Calculated properties

Q: What does rev-vdW-DF2 give for RuO(chd) adsorbed on Ru(10-11) (chd: 1,3-cyclohexadiene)?
A: The shortest bond from adsorbate Ru to surface Ru is 2.42 Å, the shortest bond from adsorbate C to surface Ru is 2.15 Å, the shortest bond from adsorbate O to surface Ru is 2.03 Å, the longest Ru-C bond length within the adsorbate is 2.26 Å, the longest C-C bond length within the adsorbate is 1.53 Å and the Ru-O bond length within the adsorbate is 1.94 Å.